First-principles data

With r2SCAN on r2SCAN+rVV10 geometries, we obtain for a surface Hf atom (bonded to 6 O, and to Cl of the adsorbate; 1.5 Å below the adsorbate-free surface's top heavy atom) beside intact adsorbed SiCl2 on hydroxylated monoclinic HfO2(-111), with 2.3 terminal OH and 2.3 bridging OH per nm² (coverage 0.76 per nm²) (remark: at best metastable, as a reacted form is lower; less sure, as electrons probably drifted into a level that the hole pulls down) a QTAIM charge of Hf in the presence of the core hole, including the hole's charge of 2.77 e.